Within PBEsol, AuPd2Ba2 (#64) is found to have a shear modulus of 18 GPa and a Young's modulus of 48 GPa. Within r2SCAN+rVV10 with the gap of HSE06, with independent particles, Hg2CdSe2S (Cmc21) is found to have a film's extinction coefficient k at 365 nm of 0.94 and a film's refractive index n at 365 nm of 2.94. Nb4SiSb2 (#140) was studied in r2SCAN, where its shear modulus equals 81 GPa and its Young's modulus equals 202 GPa. the (11-23) AlIr3Dy2 surface (#166) was studied in r2SCAN, where its surface energy equals 1.86 J/m2. ordered CuGa0.5Al0.5Se2 (#82) was studied in r2SCAN, where its formation energy equals -0.67 eV/atom. MgBa2Te3 (#62) was studied in r2SCAN, where its formation energy equals -1.76 eV/atom. InNb5TaSb (#25) was studied in r2SCAN, where its volume equals 18.6 Å³/atom. Within r2SCAN, In2TeO6 (indium tellurate) (#136) (temperature: 300) is found to have a lattice thermal conductivity along c at 300 K by the Boltzmann equation in r2SCAN of 20.99 W/(m K). HfPtO4 (#74) (temperature: 300) was studied in r2SCAN, where its lattice thermal conductivity along c at 300 K by the Boltzmann equation in r2SCAN equals 15.20 W/(m K). Within r2SCAN, WHfMgO6 (#146) (remark: without LO-TO splitting) is found to have a highest zone-center phonon frequency of 922 cm-1. Within PBEsol, for the best-conducting or the mean polarisation, Be12SiB6 (P3m1) (wavelength: 633, thickness: 10) is found to have an energy of the lowest plasmon for the best-conducting or the mean polarisation of 1.84 eV. V3TiB4 (#25) was studied in r2SCAN, where its phonon-limited resistivity at 300 K equals 15.4 μΩ cm.